trigonal AgZnFeF6 [P-31c] / r2SCAN+U / formation enthalpy: -2.28 eV atom⁻¹
CmSi3N5 [P212121] / HSE06 hybrid DFT / theoretical minimum direct energy gap: 4.85 eV / theoretical fundamental gap including spin–orbit effects: 4.73 eV